DFT results

Crystal & Symmetry & System & Functional & Remark & Binding energy E$_{b}$ between the vacancy and the I interstitial (zero-point vibrations omitted, positive if binding is favourable) [eV] & Trapping energy of interstitial iodine at the vacancy (positive if trapping is favourable, including r2SCAN zero-point energy) [eV] \\
\hline
Al3Sc & Pm-3m & I trapped at a vacancy of Sc, I next to 3 Sc and 9 Al, one Al atom moved from its own site to a site of Sc & RPBE on rescaled r2SCAN geometries & not checked against measurements; the small cell strains the interstitial, raising its energy & 2.35 & 2.35 \\